Simulation summary

With r2SCAN, we obtain for interstitial H in zinc-blende ZnSe [F-43m] a shortest H–Se bond length, q = +1 of 1.49 Å and a shortest H–Zn bond length, q = -1 of 1.68 Å. Calculations on H_{i} in wurtzite cadmium(II) selenide [P6_3mc] with r2SCAN+rVV10 yield a shortest H–Se bond length, q = +1 of 1.49 Å.